At the DFT (PBEsol) level, Ba2MgTeO6 in Fm-3m shows a longitudinal acoustic velocity (polycrystalline average) of 5.962 km s⁻¹, an aggregate shear-wave velocity V$_{S}$ of 3.502 km s⁻¹ and a Debye characteristic temperature from elastic data of 487.7 K.

At the DFT (PBEsol) level, tetragonal TaVAl$_{2}$ in P4/mmm shows a lowest zone-center optical phonon frequency (negative if imaginary) of 123.4 cm-1.

According to HSE06 hybrid DFT, trigonal Na$_{4}$Se$_{3}$S in P3m1 has a density ρ of 3.018 g/cm³, a ⟨d$_{NN}$⟩ of 2.668 Å, a lattice parameter a of 4.635 Å, a lattice constant c of 10.67 Å, a mean shortest distance from Se to any other atom of 2.380 Å and a mean shortest distance from S to any other atom of 2.289 Å.

At the r2SCAN meta-GGA level, SrCu4Ag in R3m shows a formation energy per atom of 0.1 eV per atom.

At the EAM (force field) level, orthorhombic PtCuAl in Ama2 shows a lowest zone-center optical phonon frequency (negative if imaginary) of 80.27 cm-1.

At the SevenNet-l3i5 (machine-learned potential) level, rhombohedral PbTl$_{2}$Se$_{2}$O$_{8}$ in R$\bar{3}$m (remark: without LO-TO splitting) shows a top zone-centre optical mode of 814 cm-1.

At the MACE-MPA-0 (machine-learned potential) level, Ag2HgGeS2TeSe in P1 shows a bulk modulus of 38 GPa.

At the r2SCAN meta-GGA level, monoclinic RbSnInBr$_{2}$Cl$_{4}$ in C2 shows an electron effective mass of 1.08 m_e.

At the SevenNet-l3i5+D3(BJ) (machine-learned potential) level, orthorhombic Sr$_{2}$ZnO$_{3}$ in Imm2 (remark: doubtful; without LO-TO splitting) shows a top zone-centre optical mode of 528 cm-1.

According to DFT (PBEsol), cubic Zn$_{6}$TiO$_{8}$ in Fm$\bar{3}$m (uniaxial strain ∥ [111]: -0.75%) has a lowest zone-center optical phonon frequency (negative if imaginary) of 59.83 cm-1, a relative permittivity ε$_{r}$ (electronic contribution, averaged over directions) of 5.340, a directionally averaged long-wavelength refractive index of 2.311 and a birefringence Δn (n$_{e}$ − n$_{o}$) of -0.008.

At the r2SCAN meta-GGA level, AgGeNO in Pmmn shows a cell volume per atom of 12 Å³ per atom.

At the PET-OMat-S (machine-learned potential) level, tetragonal EuMg$_{6}$In$_{2}$ in P4/mmm shows a G$_{VRH}$ of 16.24 GPa, an isotropic Young's modulus in the Voigt–Reuss–Hill (VRH) scheme of 42.08 GPa, an elastic stiffness coefficient c$_{11}$ of 46.12 GPa, an elastic stiffness coefficient c$_{12}$ of 26.52 GPa, an elastic stiffness coefficient c$_{13}$ of 28.20 GPa and an elastic stiffness coefficient c$_{33}$ of 50.82 GPa.

At the HSE06 hybrid DFT level, rhombohedral YC (yttrium monocarbide) in R$\bar{3}$m (at the lattice parameters of YB) (remark: without LO-TO splitting) shows a top zone-centre optical mode of 501 cm-1.

According to r2SCAN meta-GGA, SnSiO4 in I-4 (at 5 GPa) has a lattice parameter a of 4.408 Å, a lattice constant c of 8.496 Å, a density ρ of 4.240 g/cm³, a ⟨d$_{NN}$⟩ of 1.677 Å, a minimum first-shell distance around Si of 1.624 Å and a maximum distance from Si to its first-shell neighbors of 1.624 Å.

According to HSE06 hybrid DFT, L12 Pt$_{3}$Ag (remark: doubtful) has an average Fermi velocity of 4.495 10⁵ m/s.

At the HSE06 hybrid DFT level, trigonal YTlGeBr$_{6}$ in P312 shows an electron effective mass of 1.76 m_e.